At the r2SCAN molecular dynamics level, the recoil ejection of SiH2 from the surface of Si(100)(2×1) with H–Si–Si–H dimers after taking up 1.7 × 10¹⁴ HCl/cm² (single trajectory, recoil energy 6.457 eV, whole SiH2 group kicked along the outward surface normal, 2 Si–Si bonds to the surface, group's Si atom 1.82 Å below the topmost atom, 1.18 nm² cell, 0 K) shows a peak restoring force on the SiH2 group of 3.58 eV/Å, a SiH2 displacement along the outward normal at peak force of 0.97 Å, a polar ejection angle θ of SiH2 at the moment of escape of 9 deg, an E∥ of SiH2 as it clears the surface of 0.00 eV, an internal kinetic energy E_kin,int of SiH2 on clearing the surface of 0.30 eV and an E_kin of the slab at the instant the ejected SiH2 clears the surface of 0.67 eV.